tetragonal SrMgIn$_{3}$ in I$\bar{4}$m2 was studied in r²SCAN, where its elastic constant (C11) equals 75.0 GPa, its elastic constant (C12) equals 24.0 GPa, its elastic constant (C13) equals 22.8 GPa, its elastic constant (C33) equals 91.7 GPa, its elastic constant (C44) equals 30.5 GPa and its elastic constant (C66) equals 22.7 GPa.
tetragonal La$_{2}$HfIr$_{4}$Ge$_{3}$ in P$\bar{4}$m2 was studied in r²SCAN, where its electrons per atom (filled shells, La 5d) equals 2.1, its band centre from the Fermi level (filled shells, La 5d) equals -2.82 eV, its electrons per atom (filled shells, La 4f) equals 0.2, its band centre from the Fermi level (filled shells, La 4f) equals -2.12 eV, its electrons per atom (filled shells, Hf 5d) equals 2.9 and its band centre from the Fermi level (filled shells, Hf 5d) equals -2.99 eV.